formula & system & method & remark & lattice thermal conductivity at 200 K [W/(m K)] & lattice thermal conductivity at 400 K [W/(m K)] & lattice thermal conductivity at 600 K [W/(m K)] \\
\hline
beta-SiC & substitutional Ga on the C site (Ga$_\text{C}$), defect charge +2, spin moment 3 μ$_B$, concentration 1·10²⁰ cm⁻³, neglecting scattering by free electrons and holes & HSE06 (partly with r2SCAN force constants) + T-matrix and Boltzmann transport & the same calculation in r2SCAN missed its lab check on dopants that give free carriers; the defect's scattering is probably a little low; leaves out scattering by the defect's spin or reorientation; may not be converged in the phonon mesh; from a small supercell, whose images affect the defect strongly & 284 & 170 & 124 \\